Calculated properties

compound & space group & system & theory & remark & surface energy per unit area [J m-2] \\
\hline
Ge3TeSe2 & No. 156 & (11-20) slab & DFT-r2SCAN & - & 0.27 \\
SmMn6Sn6 & No. 191 & (0001) slab & RPBE & - & 0.89 \\
luzonite-type In3GaAs4 & P-43m & (310) surface & r2SCAN+rVV10 & - & 0.95 \\
Cu7Ge & No. 11 & (100) slab & DFT-r2SCAN & - & 1.22 \\
NdCu3S3 & No. 162 & (11-22) slab & DFT-r2SCAN & - & 0.52 \\
spinel MgSc2Se4 & - & (111) slab & DFT-r2SCAN & - & 0.72 \\
ZrNb2Tc & No. 71 & (110) slab & DFT-r2SCAN & - & 2.53 \\
RbPt4Ge4 & I4/m & (100) surface & DFT-r2SCAN & perhaps lowered by a distortion & 0.73 \\
MgCdSn2P4 & No. 82 & (103) slab & r2SCAN+rVV10 & may be polar & 0.96 \\
Hg7AuIn32Se24 & P1 & (-121) surface & r2SCAN+rVV10 & - & 0.40 \\
monoclinic ZnMoO4 & - & (120) slab & r2SCAN+rVV10 & - & 0.93 \\
Sn4Sb2P & No. 166 & (10-14) slab & r2SCAN+rVV10 & - & 0.56 \\
TiV2N & C2221 & (131) surface & DFT-r2SCAN & - & 2.63 \\
MgBe7Cd8Sn16P32 & No. 81 & (102) slab & DFT-r2SCAN & may be polar & 0.84 \\
SrNi2Si2N & No. 139 & (213) slab, NM calculation & DFT-r2SCAN & - & 1.52 \\
Sr2Pt3In4 & No. 189 & (0001) slab & DFT-r2SCAN & - & 0.86 \\